First-principles data

actinium protactinium oxide Ac₂Pa₂O₇ (space group Fd3̄m)
functional: r2SCAN
distance between the nearest protactinium and oxygen atoms: 2.27 Å
distance between the nearest actinium and oxygen atoms: 2.45 Å

potassium mercury neptunium oxide K₄HgNp₃O₁₂ (space group Im3̄m)
functional: r2SCAN
calculated Eg: 1.60 eV